Simulation summary

- gallium zinc oxide (amorphous, 1 Ga per 2 Zn), Ga atom (neighbours O at 1.86, 1.99, 1.99 and 2.17 Å; H at 1.63 Å; nearest metal Zn at 2.91 Å; 1.63 Å from the defect) at interstitial H (charge -1; as H on metal; nearest metals Ga at 1.6 Å, Zn at 1.8 Å, Zn at 2.8 Å, Ga at 2.9 Å and Ga at 2.9 Å): LAK ΔSCF on r²SCAN geometries (remark: not checked against measurements; a learned potential made the glass; usually not the lowest form at this charge; without the cell's charged background, about 0.2 eV higher per unit of positive charge) Ga 2p core-level shift (CLS) from the mean Ga binding energy in the pristine film 0.03 eV
- amorphous phase of In-Ga-Zn-O with 4:1:1 cation stoichiometry, Ga atom (neighbours O at 1.85, 1.86, 1.93 and 2.24 Å; H at 1.69 Å; nearest metal In at 3.08 Å; 1.69 Å from the defect) at an O vacancy holding one H (charge +1; as H on metal; the missing O was bonded to 2 In and 2 Ga; nearest metals Ga at 1.8 Å, Ga at 2.0 Å, In at 2.3 Å, In at 2.4 Å and Ga at 3.4 Å): r²SCAN ΔSCF (remark: not checked against measurements; a learned potential made the glass; without the cell's charged background, about 0.2 eV higher per unit of positive charge) Ga 2p core-level shift (CLS) from the mean Ga binding energy in the pristine film 0.53 eV